Computed values

[PBEsol] SnGe3S4 in Cm: volume = 20 Å³ per atom
[PET-MAD-S 1.6+D3(BJ) (machine-learned potential)] In3SbS2Se4 in Cm, +1% strain applied along the [100] axis: volume = 25 Å³ per atom
[PBEsol] Bi2RuAlO6 in C2/m: volume = 12 Å³ per atom
[SevenNet-0 (machine-learned potential)] Pt3Al7 in Im-3m: volume = 17 Å³ per atom